Calculated properties

AlN(10-10) with coadsorbed NH2 and H, one on each first-layer Al and N atom, respectively, N atom (in C3H10AlN2O; bonded to H, N and Al; accepting an H bond from N) of the adsorbed product of the step N-AlMe(OiPr)* + N2H4 → N-Al(OiPr)(NHNH2)* + CH4 (earlier: AlMe2(OiPr) monomer binds at N-H and loses Me as CH4), coverage 1.08 per nm²
functional: PBEsol ΔSCF on r2SCAN+rVV10 geometries
remark: its lab check passed, but had no case like this; the product may have lower forms
N 1s binding energy (referenced to the vacuum level of the adsorbate-free surface, calibrated to one measured line): 402.83 eV
N 1s binding energy shift relative to the substrate peak: 1.88 eV

hydroxylated (010) surface of β-Ga2O3 with terminal and bridging OH densities of 5.8 and 5.8 nm⁻², respectively, reaction O-GaMe2* + OH → O-GaMe(OH)* + Me (ligand's substitution by a radical; following O-H* + GaMe3 → O-GaMe2* + CH4; the grafted Ga is bonded to one O and one OH of the surface), 1.37 nm² cell
functional: ωB97M-V//r2SCAN+rVV10
remark: not checked against measurements; an electron probably moves on adsorption; the surface has already gained unpaired spins
energy of adsorption before reaction, with negative values for bound states: -1.73 eV

hydroxylated wurtzite ZnO(0001), with 5.6 bridging OH per nm², etch step *Zn + *OH + HF(g) + HF(g) → *Zn-F + HF(g) + H2O(g) (HF turning OH into H2O, with a second HF as the proton's relay), 1.08 nm² cell
functional: r2SCAN+rVV10
remark: the polar slab has an unscreened field; the saddle covers only a later part of the step; charges from the smooth valence density
transition-state Bader charge q of the reacting oxygen atom: -1.34 e

non-crystalline In-Zn oxide of metal composition In:Zn = 1:1, In atom (bonded to 5 O and 1 H; to 6 O without the defect; 2.44 Å from the defect) at an O vacancy with one H 4.2 Å away (charge +1; as H on metal; the missing O was bonded to 3 In and 1 Zn; the metals nearest to the vacant site are In at 2.0 Å, In at 2.3 Å, In at 2.5 Å, Zn at 2.6 Å and Zn at 2.6 Å)
functional: r2SCAN meta-GGA
remark: such values missed their lab check, which had only other elements; a learned potential made the glass
C_Q (e²qQ/h) of ¹¹⁵In: -356 MHz
η (EFG): 0.48

monoclinic zirconia, nearest-neighbor F_O–Al_Zr pair, charge +1, spin 1/2, on the O site with 3 Zr at a mean 2.09 Å, about C1 symmetry, nucleus: O with 1 Al at 1.93 Å and 3 Zr at 2.24 to 2.77 Å, 2.38 Å from the atom with the most spin
functional: r2SCAN on HSE06 geometries
remark: a lower, rearranged state exists; in a test radical the isotropic part was over 25% off the all-electron value
isotropic ¹⁷O hyperfine constant A_iso: -42.3 MHz
¹⁷O dipolar hyperfine coupling T (A∥ = a_iso + 2T): -35.0 MHz

beta-silicon nitride, nearest-neighbor C_N–B_Si pair, on the N site with 3 Si neighbours at a mean 1.73 Å, net spin 0 μB at charge +2 and 1 μB at charge +1
functional: DD-r2SCAN
remark: such barriers missed their lab check, and real ones can be far lower
ΔEb for hole capture, q = +1 (classical, from potential energy curves along the configuration coordinate): 0.14 eV

bilayer of GaSe-type GaInS2 (S-Ga-In-S from the bottom) on PtSe2 midway between AbC AbbA and AbC BccB stacking, sites lettered from the bottom, anions in capitals, strained to a common lattice
functional: HSE06-D3(BJ) on r2SCAN+rVV10 geometries
remark: not checked against measurements; sensitive to the layer spacing, which this method didn't relax
energy relative to AbC AbbA stacking: 36.96 meV per unit cell

alpha-gallium nitride, nearest-neighbor Fe_Ga–Be_Ga pair, in its lowest form at each charge
functional: HSE06 hybrid DFT
remark: its two charges lie on unlike sites or axes; not checked against measurements
E(+1/0) - E_VBM: 0.01 eV
pressure coefficient of ε(+1/0) − EV: 7 meV/GPa
pressure coefficient of the depth of the (+1/0) charge transition level below the conduction band edge: 31 meV/GPa

adsorbate-free Co(0001) surface, ordered monolayer of the thiol C6H5F9S (R-SH → RS* + ½ H2, R = 1H,1H,2H,2H-perfluorohexyl), 3.17 molecules per nm², 1 per cell
functional: BEEF-vdW on rev-vdW-DF2 geometries
remark: this kind of calculation missed its lab check; such changes were mostly too negative
work function shift ΔΦ on coating: -0.52 eV

α-In2Se3-structured bilayer In2S3 with cation coordination 6-4-4-6 and site sequence AcBbA BcCaB from bottom to top, at +2% biaxial strain, sites lettered from the bottom, anions in capitals
functional: rev-vdW-DF2 with spin-orbit coupling
remark: not checked against measurements; a layer's own planes slip at some shifts, so it may keep its form only by symmetry
VBM energy at 0.35 of the Γ→M path referenced to the vacuum level above: -7.222 eV
layer-projected weight of the valence band maximum (VBM) on layer 1 from the bottom: 100 %
layer-projected weight of the valence band maximum (VBM) on layer 2 from the bottom: 0.00 %
E_CBM(Γ) − E_vac (top side): -6.408 eV
proportion of the conduction-band-edge state localised in layer 1 from the bottom: 46 %
proportion of the conduction-band-edge state localised in layer 2 from the bottom: 54 %

clean platinum (111) surface, reaction TaCl5 → TaCl4* + Cl* (dissociative adsorption), 1.07 nm² cell
functional: rev-vdW-DF2//r2SCAN+rVV10
remark: not checked against measurements; its electronic state is in doubt
energy of adsorption before reaction, with negative values for bound states: -1.71 eV
E(product) − E(separated reactants): -1.97 eV

the reaction Ru(C2H5)Cp(CO)2* → Ru(C2H5)Cp(CO)* + CO* on Ru(0001) precovered with 7.5 CO per nm², 1.59 nm² cell
functional: optB88-vdW//rev-vdW-DF2
remark: the same calculation in rev-vdW-DF2 missed its lab check on clean surfaces' barriers
intrinsic activation energy of the surface step, from the adsorbed reactant: 0.37 eV
energy of the activated complex relative to the reactant in the gas phase: -1.92 eV
change in transition-state energy from the clean surface, with both energies relative to the gas: 0.67 eV

amorphous InGaZnO4 of low density (4.75 g/cm³), 10 O atoms (those within 4 Å of the defect) at an O vacancy holding one H (charge +1; as H on metal; the missing O was bonded to 2 In and 1 Ga; nearest metals Ga at 1.7 Å, In at 2.2 Å, In at 2.3 Å, Ga at 3.0 Å and Zn at 3.1 Å)
functional: r2SCAN meta-GGA
remark: not checked against measurements; a learned potential made the glass; without the cell's charged background, about 0.2 eV higher per unit of positive charge
average initial-state O 1s core-level binding energy shift relative to the same atoms in the defect-free structure: 0.03 eV

InAlP2 (P-4m2) with Zn on 12.5% of the Al sites (1.4×10²¹ cm⁻³), ordered alloy, periodic array of neutral dopants, at the undoped r2SCAN lattice, no spin-orbit coupling
functional: HSE06 on r2SCAN geometries
remark: not checked against measurements
energy of the conduction valley at 0.21 along Γ→Z above the CBM, undoped host: 0.136 eV
doped-minus-undoped energy of the conduction valley at 0.21 of the way from Γ to Z relative to the conduction band edge: -0.023 eV
undoped-host energy of the conduction-band valley at R measured from the conduction band minimum: 0.327 eV
change on doping in the energy of the conduction valley at R relative to the band edge: -0.056 eV

cubic scandium trialuminide (Pm-3m, No. 221), vacancy-mediated migration of antimony, on Al's site, paired with a vacancy of Al, rich limits set by the pure elements or spontaneous vacancies, ignoring other compounds
functional: PBEsol on r2SCAN geometries
remark: the same calculation in r2SCAN missed its lab check; diffusion in real samples may be far faster
Q with thermal equilibrium vacancies (Al-rich limit): 2.25 eV
Q with thermal equilibrium vacancies (Sc-rich limit): 1.62 eV

(0001) surface of α-quartz SiO2 with 9.7 geminal silanols per nm², after 6.3 OH/nm² have been substituted by Cl, one impact of a neutral 25 eV Ar atom, incident along the normal, aimed at a point 0.1 Å from the highest Si atom, on a line that passes 1.97 Å from Cl 2.7 Å above the top and 1.32 Å from H 1.7 Å above the top, slab at 0 K
functional: r2SCAN molecular dynamics
remark: one trajectory, not a mean
maximum depth d_max of Ar below the topmost host atom (negative above it): -0.56 Å
shortest distance reached between the projectile and any chlorine atom: 1.81 Å
shortest distance reached between the projectile and any hydrogen atom: 2.03 Å
shortest distance reached between the projectile and any oxygen atom: 2.16 Å
shortest distance reached between the projectile and any silicon atom: 2.00 Å

cubic Zn4SeS3 (P-43m, No. 215), Ce_Zn defect, an ordered alloy
functional: r2SCAN meta-GGA
Bader charge on Ce for defect charge state q = +2: 1.97 e
Bader charge on Ce for defect charge state q = +1: 1.86 e
Bader charge on Ce for defect charge state q = 0: 1.59 e

aqueous-phase ligand exchange [Y(H3SiO4)(H2O)7]²⁺ + H3SiO4⁻ → [Y(H3SiO4)2(H2O)6]⁺ + H2O, ligand, in any protonation state: silicate
functional: PBE0-D3(BJ)/SMD//B3LYP-D4 with 12 explicit outer waters
remark: the same calculation in ωB97M-V/SMD missed its lab check; the method's mean absolute error on like measurements is 3.3 log units
log stability constant (log₁₀ K) at 25 °C: 4.9

zinc-blende GaSb (F-43m), vacancy of Sb, net spin 0 μB at charge +1 and 1 μB at charge 0
functional: DD-r2SCAN
remark: one charge is never the lowest (negative U)
E(+1/0) - E_VBM: 0.39 eV
E_CBM - E(+1/0): 0.32 eV

Si vacancy with 3 added H atoms near the HfO2/Si(001) interface, 3.1 Å into the Si from interface 1, the upper (001) face of Si against HfO2
functional: r2SCAN meta-GGA
remark: one site in one model; includes a wider rearrangement of the stack; not checked against measurements
binding energy (positive if bound) relative to 3 separate atoms of interstitial H 7.9 Å into the Si (Fermi level at the CBM of Si): 6.10 eV

S-substituted tetragonal Hf0.5Zr0.5O2 (P42/nmc) with S on 1.56% of the anion sites, stress-free, one quasi-random Hf16Zr16O63S cell
functional: r2SCAN+rVV10
average Born effective charge of Hf: 5.31 e
average Born effective charge of Zr: 5.37 e
average Born effective charge of O: -2.68 e
average Born effective charge of S: -1.99 e

amorphous In-Ga-Zn-O (In:Ga:Zn = 4:1:1), O atom (bonded to 4 In; 2.27 Å from the defect) at an O vacancy (charge +2; the missing O was bonded to 4 In; nearest metals In at 2.0 Å, In at 2.6 Å, In at 2.6 Å, In at 2.7 Å and In at 3.6 Å)
functional: LAK on r2SCAN geometries
remark: such values missed their lab check; a learned potential made the glass; includes a lasting rearrangement of the glass; the sign means little, as η is near 1
nuclear quadrupole coupling constant C_Q of ¹⁷O: -0.89 MHz

gaseous Hf(NCO)4, name: tetrakis(isocyanato)hafnium
functional: G0W0@ωB97X-D3(BJ)//ωB97X-D3(BJ)
remark: not checked against measurements
electron binding energy of occupied level 7, numbered downward from the highest with degenerate levels taken together: 18.1 eV
electron binding energy of occupied level 8, numbered downward from the highest with degenerate levels taken together: 18.4 eV
electron binding energy of occupied level 9, numbered downward from the highest with degenerate levels taken together: 28.9 eV
electron binding energy of occupied level 10, numbered downward from the highest with degenerate levels taken together: 34.3 eV

NiSi grown by thermal ALD on Ni/Si-terminated NiSi(111) with a Ni(EtCp)2 → SiH3Cl cycle, doses: 10 Pa for 2 s then 100 Pa for 10 s, with 5 s purges
functional: a mean-field microkinetic model on RPBE//rev-vdW-DF2 (worse than guessing on published processes)
remark: this model missed its lab check; growth from the precursor alone may be false; the model has no sink for the precursor's carbon, so any that stays limits growth; no growth of NiSi; that may be false, as this functional puts deposition too far uphill
net per-cycle Ni growth at 400 °C: 0.0053 atoms/nm²
net per-cycle Si growth at 400 °C: 0.0063 atoms/nm²

non-crystalline In-Zn oxide of metal composition In:Zn = 1:2, O atom (bonded to 2 In and 2 Zn; 2.84 Å from the defect) at an O vacancy (charge 0; the missing O was bonded to 2 In and 2 Zn; nearest metals In at 1.5 Å, Zn at 1.9 Å, Zn at 2.4 Å, In at 2.5 Å and Zn at 2.9 Å)
functional: r2SCAN meta-GGA
remark: not checked against measurements; a learned potential made the glass; includes a lasting rearrangement of the glass; with the core hole its sign may differ
initial-state contribution to the O 1s binding energy shift from the average over O atoms in the defect-free film: 0.14 eV
initial-state O 1s core-level binding energy shift relative to the same atom in the defect-free structure: 0.28 eV

tetragonal strontium titanate, nearest-neighbor H_i–Na_Sr pair, charge 0, C1 but nearly Cs symmetry
functional: PBEsol at r2SCAN's lattice
remark: the perfect host has unstable modes in r2SCAN
length of the defect's H-O bond: 0.978 Å
H···O distance from the defect H atom to the nearest acceptor it points toward: 2.209 Å

orthorhombic antipolar Hf0.5Zr0.5O2 (space group No. 61, Pbca) containing barium on 6.25% and tantalum on 12.5% of its cation sites, stress-free, one quasi-random Hf13Zr13Ta4Ba2O64 cell
functional: r2SCAN+rVV10
volume per cation: 33.89 Å3

O interstitial defect near the Al2O3–GaN(0001) interface, 3.2 Å into the GaN from interface 1, the Ga face, (0001), of GaN against Al2O3, bonded to 4 Ga at charge +2, bonded to 2 Ga + 1 N at charge 0
functional: TASK
remark: one site in one model; includes a wider rearrangement of the stack; the defect moves or rebonds away from this site; the same calculation in HSE06 missed its lab check
Fermi level position above the GaN VBM where the stable charge state changes between +2 and 0: 0.77 eV

the reaction SiHCl3* → SiCl3* + H* on Si-terminated CoSi2(111) precovered with 6.3 CH2CHCH2 per nm², 1.12 nm² cell
functional: harmonic transition-state theory on RPBE//rev-vdW-DF2
remark: the surface itself rearranges; the barrier may be too high, as the path starts above the reactants' lowest state; the layer rearranges into a higher form than its reference, and a lower one may exist; the search may have missed a lower arrangement of the layer; the barrier may be too low, as DFT didn't follow the whole path; may be too fast, as any rise to the separated fragments isn't counted; the reactant is unbound in this method, so this means little
log10(k1/s⁻¹), forward step, T = 200 °C: -17.5
log10(k1/s⁻¹), forward step, T = 300 °C: -12.3
log10(k1/s⁻¹), forward step, T = 400 °C: -8.6

the reaction N(CH3)2* → CH3N* + CH3* on Al-terminated D023-ZrAl3(110)
functional: RPBE//rev-vdW-DF2
intrinsic activation energy of the surface step, from the adsorbed reactant: 2.15 eV

Zn on Ga's site with added H near the interface of Al2O3 on cation-terminated In0.5Ga0.5As(001), 3.4 Å into the In0.5Ga0.5As from interface 1, the upper cation-terminated (001) face of In0.5Ga0.5As against Al2O3
functional: r2SCAN meta-GGA
remark: one site in one model; not checked against measurements
binding energy (BE) relative to gas-phase atomic H (EF − E_VBM = 0 in In0.5Ga0.5As, positive means bound): 2.22 eV
energy cost of removing the bound H as a free atom with EF at mid-gap of In0.5Ga0.5As: 2.12 eV
energy cost of removing the bound H as a free atom with EF at the conduction band edge of In0.5Ga0.5As: 2.03 eV

near-interface carbon interstitial in SiO2/4H-SiC(1-100), 0.6 Å into the amorphous SiO2 from interface 2, bonded to 1 C + 1 O at charge +2, bonded to 1 C + 2 Si at charge -2
functional: HSE06 hybrid DFT
remark: one site in one model; this method missed its lab check; includes rebonding
vertical transition level for charge +1 to 0 above the VBM of 4H-SiC: 2.58 eV
energy gained by relaxing the defect in charge state 0 from the geometry of charge state +1: 1.01 eV
vertical transition level for charge 0 to +1 above the VBM of 4H-SiC: 0.01 eV
energy gained by relaxing the defect in charge state +1 from the geometry of charge state 0: 1.56 eV
ΔQ (+1/0): 6.7 amu^½ Å